DFT results

formula	symmetry	system	method	result
SrGa2Te2Se2	Cccm, no. 66	-	r2SCAN+rVV10	rms displacement at 298 K (Te, a) 0.106 Å; rms displacement at 298 K (Te, b) 0.130 Å; rms displacement at 298 K (Te, c) 0.102 Å; rms displacement at 298 K (Se, a) 0.110 Å; rms displacement at 298 K (Se, b) 0.107 Å; rms displacement at 298 K (Se, c) 0.122 Å
byströmite (MgSb2O6)	-	conduction-band electrons	r2SCAN with spin–orbit coupling	Seebeck coefficient at 600 K (doping 1e+18 per cm³) -432 μV/K; Seebeck coefficient at 600 K (doping 1e+19 per cm³) -240 μV/K; Seebeck coefficient at 600 K (doping 1e+20 per cm³) -85 μV/K